Simulation summary

CsH6KSi(110) [No. 216], 5.7 Å film by r²SCAN => ionization energy 4.3 eV
CrKLiO4(100) [No. 82], 8.3 Å film by GGA-PBEsol => ionization energy 6.8 eV
In2SSe2 [C2/m], sheet, 2 layers by r2SCAN+rVV10 => ionization energy 6.4 eV
strontium lanthanum gallate(100) [No. 107], 5.8 Å film by HSE06 => ionization energy 5.0 eV
Al2As2BP(11-20) [No. 156], 9.4 Å film by HSE06 => ionization energy 5.4 eV
AsGa2In3Sb4(100) [No. 44], 6.7 Å film by HSE06 => ionization energy 4.9 eV
CdHgS2(11-20) [No. 160], 8.3 Å film by GGA-PBEsol => ionization energy 5.8 eV
Cu2SiS3 [Fdd2], (010) surface, 11.0 Å film by r²SCAN => ionization energy 5.4 eV
m-hafnium(IV) oxide(110), 10.8 Å film by GGA-PBEsol => ionization energy 5.9 eV
γ-tellurium(IV) oxide(100), 8.6 Å film by r2SCAN+D4 => ionization energy 6.8 eV
Br6Cs2Ge(110) [No. 225], 3.8 Å film by PBEsol+D3 => ionization energy 6.0 eV
CuFrO(100) [No. 63], 15.2 Å film by r2SCAN+D4 => ionization energy 2.2 eV
ZnBi2O6 [P-31m], (10-11) surface, 9.7 Å film by HSE06 => ionization energy 8.4 eV
bismuth diselenide [No. 12], free-standing 2D crystal, 2 layers by LDA => ionization energy 5.1 eV
GeO4Sn(110) [No. 109], 9.2 Å film by GGA-PBEsol => ionization energy 8.0 eV
BiCa2F(100) [No. 129], 11.6 Å film by SCAN+rVV10 => ionization energy 3.2 eV